DFT results

HSE06 predicts that LiAgCdAl2S5 (C222) has a theoretical band gap of 3.33 eV.

r2SCAN+rVV10 gives a (11-26)-oriented NaAlSnP2 surface (R3m) a surface energy of 0.86 J/m2.